Compound  Case  Functional  Remark  Surface reaction barrier starting from the adsorbed state [eV]  Transition-state energy relative to the separated reactants [eV]
monoclinic HfO<sub>2</sub>(001) after amination to coverages of 3.8 nm⁻² bridging NH<sub>2</sub> and 3.8 nm⁻² bridging OH  reaction O-H* + SiMe3(NMe2) → O-SiMe3* + HNMe2 (SiMe3(NMe2) = (dimethylamino)trimethylsilane), 1.06 nm² cell  ωB97M-V//r²SCAN+rVV10  r2SCAN+rVV10 missed its lab check on barriers; a lower path may exist; the slab has a lower form  2.28  1.50